compound	space group	system	functional	theoretical widest gap near the Fermi level [eV]	theoretical gap between filled and empty levels [eV]	lab value
t-zirconia	-	Y-for-Zr substitution (Y_Zr), sublattice concentration 1/8	r2SCAN	4.563	0.000	undoped ZrO2 (tetragonal, P42/nmc): band gap 5.8 eV
BaSr2Hf3O9	P4/mmm	P-for-O substitution (P_O) (site 2 of 4), sublattice concentration 1/18	RPBE	2.154	0.000	-